First-principles data

Task: estimate the r2SCAN+rVV10 result for double perovskite cesium sodium yttrium fluoride (100).
Answer: ionisation energy 7.0 eV

Task: estimate the r2SCAN+rVV10 result for the (001) surface of C16H12N2ClF (space group P-1).
Answer: ionisation energy 5.4 eV

Q: What does r2SCAN give for ordered Sr0.5Ca0.5O2 (10-1) (space group C2)?
A: The ionisation energy is 4.7 eV.

Task: estimate the r2SCAN result for PbTi2O6 (10-1) (space group C2/m).
Answer: ionisation energy 7.3 eV

Task: estimate the r2SCAN result for the (110) surface of Y3AlO6 (space group Cmc21).
Answer: ionisation energy 5.4 eV

Task: estimate the r2SCAN result for the (10-11) surface of CaAg2Te2 (space group P-3m1).
Answer: ionisation energy 4.8 eV

Q: What does r2SCAN give for LiTa3O8 (110) (space group C2/c)?
A: The ionisation energy is 8.9 eV.

Q: What does r2SCAN give for ordered Hg0.25Zn0.75Te (010) (space group Pmn21)?
A: The ionisation energy is 5.3 eV.

Q: What does r2SCAN+rVV10 give for CaAs2P (100) (space group P-1)?
A: The ionisation energy is 3.6 eV.

Q: What does r2SCAN give for YSb3S6 (10-1) (space group P21/m)?
A: The ionisation energy is 5.8 eV.

Task: estimate the r2SCAN result for the (100) surface of LiAlGeS4 (space group I-4).
Answer: ionisation energy 6.6 eV

Task: estimate the r2SCAN+rVV10 result for Ca5P3H (0001) (space group P63/mcm).
Answer: ionisation energy 2.9 eV

Task: estimate the r2SCAN+D4 result for the (001) surface of C6F8 (space group P21/c).
Answer: ionisation energy 6.3 eV

Q: What does r2SCAN give for Sr2MnO4 (001) (space group I4/mmm)?
A: The ionisation energy is 3.7 eV.

Q: What does r2SCAN give for Ag2PbGeS4 (100) (space group Ama2)?
A: The ionisation energy is 5.1 eV.

Task: estimate the r2SCAN+rVV10 result for HgCd2Se2S (110) (space group Cmc21).
Answer: ionisation energy 6.0 eV

Task: estimate the r2SCAN result for Sc2TeSe2 (131) (space group C2/m).
Answer: ionisation energy 5.4 eV

Task: estimate the r2SCAN result for the (10-10) surface of CaZnOS (space group P63mc).
Answer: ionisation energy 5.4 eV

Task: estimate the r2SCAN result for cubic trimagnesium diphosphide (111).
Answer: ionisation energy 4.5 eV

Q: What does r2SCAN give for the (001) surface of BaSr2Ti2O7 (space group I4/mmm)?
A: The ionisation energy is 3.9 eV.

Q: What does r2SCAN give for LiBaN (100) (space group Pnma)?
A: The ionisation energy is 1.6 eV.

Task: estimate the r2SCAN+U result for double perovskite Sr2CrSbO6 (11-2) (space group C2/m).
Answer: ionisation energy 3.9 eV

Task: estimate the r2SCAN result for RbBaI3 (0001) (space group R-3).
Answer: ionisation energy 7.3 eV

Q: What does r2SCAN give for the (0001) surface of Na3LaO3 (space group P-31m)?
A: The ionisation energy is 3.2 eV.